First-principles data

crystal & space group & system & method & remark & result \\
\hline
inverse spinel Ga₂NiO₄ & No. 74 & phosphorus substitutional on oxygen (PO) (next to 3 Ga and 1 Ni), 1 in 16 & N12 & not the ground state; doubtful: it includes the strain energy of another functional's geometry & energy of substitution 5.3 eV \\
Ta4W3 & R-3m & Zr substituting for Ta (next to 4 Ta and 4 W), 1 in 16 & r2SCAN & - & energy of substitution 0.8 eV \\
ZnN₂F₂ & No. 12 & gallium substitutional on zinc (GaZn), 1 in 7 & vdW-DF-cx & doubtful: it includes the strain energy of another functional's geometry & energy of substitution 1.2 eV \\
Ga₂InScO₆ & No. 8 & neutral oxygen monovacancy (VO) (next to 1 Ga), 30-atom cell & HSE06 & - & average displacement of first-nearest-neighbor atoms away from the defect site -0.267 Å; displacement d_max of the most displaced host atom 0.272 Å \\
Pd5AuCu2 & I4/mmm & - & HISS & - & electronic density of states near the Fermi level (within about 0.4 eV) 0.518 states/eV per atom \\
TiHf₂Se₂Te₄ & - & atomically thin sheet & r2SCAN & - & unit-cell edge length a 3.856 Å; unit-cell edge length b 20.05 Å; thickness d from the bottommost to the topmost atom 3.620 Å \\
FeCl₄ & No. 65 & - & rVV10 & - & maximum atom-resolved spin moment 1.659 μB \\
Co₂Ir₃ & No. 166 & - & PBEsol+DMFT & - & theoretical bandgap energy 0.0 eV \\
MgBeSe2 & I-42d & (110) surface, 10.0 Å film & r2SCAN & - & valence band maximum below the vacuum level 6.3 eV \\
Al₂GaNP₂ & No. 44 & - & PBEsol & - & theoretical bandgap energy 0.4 eV \\
Al₆Ga₂N₄Sb₃As & No. 8 & - & PBEsol & doubtful: the cell and its end members may not have kept one structure & excess enthalpy over a mechanical mixture of Cmm2 GaAl₃N₂Sb₂ and Cmm2 GaAl₃N₂As₂ 19.21 meV/atom \\
SnCdCu₂Te₄ & No. 121 & molybdenum substitutional on copper (MoCu), 1 in 8 & LDA & - & theoretical energy separation between the highest filled and lowest empty states 0.000 eV \\
orthorhombic CaTiO3 & Pnma & Ce substituting for Ca, 1 in 8 & TM & doubtful & cell spin magnetic moment 0.442 μB; maximum atom-resolved spin moment 0.735 μB \\
IrV₂Ti (110) surface & No. 216 & 8.5 Å film & r2SCAN & - & electronic density of states near the Fermi level (within about 0.2 eV) 1.130 states/eV per atom \\
Cu₃Au & No. 194 & neutral copper monovacancy (VCu), 24-atom cell & PBEsol+D3(BJ) & - & electronic density of states near the Fermi level (within about 0.4 eV) 0.315 states/eV per atom \\
NiCuRuW & No. 47 & - & RPA@r2SCAN & - & excess enthalpy over a mechanical mixture of P4/mmm WRuNi₂ and P4/mmm WRuCu₂ 11.81 meV/atom \\
Ni₄PtFeMn₂ & No. 65 & - & WC & - & electronic density of states near the Fermi level (within about 0.4 eV) 0.864 states/eV per atom; spin polarization near E_F -19.20 %; maximum atom-resolved spin moment 3.538 μB \\
CrTi₃N₄ & No. 166 & - & r2SCAN & - & average volume per atom 9 Å³/atom \\
Zr₃Hf₂C₂N₃ & No. 139 & - & PET-OMat-S (machine-learned potential) & - & bulk modulus 237 GPa \\
In₂Au₄Sb (112̄0) surface & No. 166 & 9.0 Å film & HSE06 & doubtful: it includes the strain energy of another functional's geometry & E_surf 0.5 J m⁻² \\
Ta₂HfV₂C₅ & No. 160 & neutral vanadium monovacancy (v_V) (site 1 of 2), 40-atom cell & r2SCAN+SOC & - & electronic density of states near the Fermi level (within about 0.4 eV) 0.332 states/eV per atom \\
GaIn₄NAs₄ (100) surface & No. 82 & 4.5 Å film & r2SCAN & - & valence band maximum below the vacuum level 4.9 eV \\
AgZrHf & No. 129 & zinc substitutional on silver (ZnAg), 1 in 8 & BEEF-vdW & - & electronic density of states near the Fermi level (within about 0.4 eV) 0.932 states/eV per atom \\
Rh₂PtS₄ & No. 141 & bismuth substitutional on sulfur (BiS), 1 in 16 & HSE06 & - & energy of substitution 1.8 eV \\